[DFT-HSE06] wurtzite GaN (P63mc), Os on Ga's site, charge +2, spin 1/2, about Cs symmetry, nucleus: Ga with 4 N at 1.92 to 2.03 Å, 3.29 Å from the atom with the most spin, mean of 2 alike (remark: the isotropic part lacks core polarization): gallium-69 hyperfine parameter along the principal axis of weakest coupling = 26.8 MHz, gallium-69 hyperfine parameter along the principal axis of second-strongest coupling = 27.2 MHz, ⁶⁹Ga principal hyperfine coupling constant (largest in magnitude) = 40.5 MHz
[DFT-HSE06] β-Ga2O3, Ge_Ga–N_O pair, charge +1, spin 1/2, on the Ga site with 4 O at a mean 1.84 Å and the O site with 3 Ga at a mean 1.87 Å, about C1 symmetry, nucleus: Ga with 4 O at 1.83 to 1.86 Å, 3.42 Å from the atom with the most spin (remark: the isotropic part lacks core polarization): gallium-69 hyperfine parameter along the principal axis of weakest coupling = -6.58 MHz, gallium-69 hyperfine parameter along the principal axis of second-strongest coupling = -7.70 MHz, ⁶⁹Ga principal hyperfine coupling constant (largest in magnitude) = -7.78 MHz